First-principles data

Calculations on the Fe-Co-Al compound Fe2CoAl [Pmmm] with PBEsol+DMFT yield a largest paramagnetic-state d-shell local moment at long times of 2.250 μB and a max. instantaneous d moment of 2.560 μB.

Calculations on the (001) surface of TaV5W6 [Immm] (19.6 Å film) with PBEsol yield an E_vac − EF of 4.86 eV.

With HSE06, we obtain for the (001) facet of barium silver hafnium selenide BaAg2HfSe4 [I222] (4.2 Å thick film) an EA of 2.96 eV.

Calculations on a neutral Ga vacancy (site 1 of 2) in Ga2AlN3 [C2221] (48-atom cell, from the pure elements) with PET-OMat-S (machine-learned potential) yield a formation enthalpy of 7.30 eV.

With LDA, we obtain for Ge2SbPTe6 [Pm] a N(E) within ~0.4 eV of EF of 0.489 states/eV per atom.

With PBEsol, we obtain for a Ga-for-Zn substitution (14-fold site) in La-Pd-Zn compound LaPd4Zn8 [C2/m] (1 of 16 replaced) a N(E) within ~0.4 eV of EF of 0.460 states/eV per atom.

Calculations on the (10-10) facet of Pb6STe5 [P-3m1] (11.7 Å thick film) with r2SCAN yield a surface energy of 0.36 J/m2.

With mBEEF, we obtain for a Sn-for-As substitution (6-fold site) in BaAs2O6 [C2/c] (1 of 8 replaced) (remark: doubtful) a total magnetic moment per cell of 0.406 μB and a maximum local spin moment of 0.079 μB.